Calculated properties

When an F atom (bonded to Ru of the surface; one of 2 alike) of reacted F2 (split into 2 × F (on Ru)) on (2×2)-O_hcp/Ru(0001) at θ_O = 0.25 (coverage 0.99 × 10¹⁴ cm⁻²) is calculated with RPBE ΔSCF on r2SCAN+rVV10 geometries (remark: not checked against measurements; other products may be lower), the F 1s binding energy shift relative to F bonded to F in gas-phase F2, after adding the work function of the adsorbate-free surface is -9.57 eV.
When an F atom (in C4F5; bonded to C; F-C 1.30 Å; one of 2 alike) of reacted hexafluorobutadiene (split into C4F5 (on Hf and O) and F (on Hf)) on HfO2(-111) (monoclinic, clean surface) (coverage 0.76 × 10¹⁴ cm⁻²) is calculated with PBEsol ΔSCF on r2SCAN+rVV10 geometries (remark: not checked against measurements; other products may be lower), the ΔBE(F 1s) vs. F bonded to C at 1.31 Å in C4F6(g) is -1.11 eV.